Calculated properties

Within r²SCAN, MgCd<sub>2</sub>O<sub>3</sub> (#164) is found to have a volume of 12 Å³ per atom.

Within GW (G₀W₀@PBEsol), YAl<sub>2</sub>GaN<sub>4</sub> (#6) is found to have a computed smallest direct gap of 3.871 eV.

Within GGA-PBEsol, RuPb<sub>2</sub> (#140) is found to have a formation energy of 0.2 eV per atom.

Within GGA-PBEsol, silicon carbide (#156) (+1.5% [11-20] uniaxial strain) is found to have a computed smallest direct gap of 2.722 eV. Experimentally, unstrained SiC (cubic, F-43m) has a smallest direct gap of 6.0 eV (300 K).

Within r2SCAN+D3(BJ), Lu<sub>3</sub>AlC<sub>2</sub>F<sub>4</sub> (#8) (remark: doubtful) is found to have a hole mass (harmonic mean over directions) of 0.999 m_e.

Within r2SCAN+rVV10, CdMnTe<sub>2</sub> (#25) (remark: not the ground state) is found to have a formation energy of -0.5 eV per atom.

Co<sub>5</sub>AlIn<sub>2</sub> (#139) was studied in r²SCAN, where its density equals 8.630 g/cm³, its mean distance to the nearest neighbour equals 2.583 Å, its lattice constant a equals 5.935 Å, its lattice constant c equals 6.023 Å, its mean distance from Al to its 8 nearest neighbours equals 2.583 Å and its mean distance from In to its 8 nearest neighbours equals 2.583 Å.

TaCu<sub>2</sub>Al (#225) was studied in HSE, where its computed band gap equals 0.0 eV.

cadmium tin phosphide chalcopyrite was studied in PET-OMAD-S (machine-learned potential), where its shear modulus (Hill average) equals 30.22 GPa, its Young's modulus (Hill average) equals 77.75 GPa, its elastic constant C11 equals 86.38 GPa, its elastic constant C12 equals 46.96 GPa, its elastic constant C13 equals 48.00 GPa and its elastic constant C33 equals 87.15 GPa.

Si<sub>7</sub>C (#115) (+1% equibiaxial strain in (001)) was studied in MEAM (force field), where its volume equals 18 Å³ per atom.

CdZn<sub>2</sub>Se<sub>2</sub>S (#9) was studied in MS-B86bl, where its hole mass (harmonic mean over directions) equals 0.286 m_e.

Within r²SCAN, Sr4Ir4AlGaSi2 (I4mm) is found to have a density of states within about 0.4 eV of the Fermi level of 0.457 states/eV per atom, a highest zone-centre vibration of the computed cell of 377.7 cm⁻¹ and an energy of mixing from Sr2Ir2GaSi and Sr2Ir2AlSi in the P4mm structure of -0.428 meV/atom.

In<sub>2</sub>BNP<sub>2</sub> (#8) (-1.5% [001] uniaxial strain) was studied in optPBE-vdW, where its volume equals 18 Å³ per atom.

ScMnPb (#194) was studied in r²SCAN, where its Poisson's ratio (Hill average) equals 0.266, its longitudinal speed of sound in a polycrystal equals 3.751 km/s, its transverse speed of sound in a polycrystal equals 2.119 km/s and its elastic Debye temperature equals 255.4 K.

Within HSE06+D3(BJ), LaBr<sub>2</sub>I (#166) is found to have a volume of 32 Å³ per atom.

TiVW (#107) was studied in r2SCAN+rVV10, where its density of states within about 0.2 eV of the Fermi level equals 1.393 states/eV per atom and its mean Fermi velocity equals 3.214 10⁵ m/s.